formula  symmetry  functional  C33 [GPa]  C44 [GPa]  C66 [GPa]
La2Zr2O7  Fd-3m  optB86b-vdW  272  89.5  89.5